DFT (r2SCAN) gives Sc₂OsIn [P4/mmm, no. 123] a resistivity at 300 K of a square wire 8 nm wide in r2SCAN of 16.5 μΩ cm. DFT-PBE gives NiSbTe [P3m1] a calculated band gap of 0.00 eV. DFT (r2SCAN) gives MgIn₂Te₄ [I4̄, no. 82] an electronic permittivity by r2SCAN of 7.54. r2SCAN+rVV10, from the Fermi surface gives Lu2Mg2Ir [I4/mmm] a mean plasma frequency of 4.35 eV.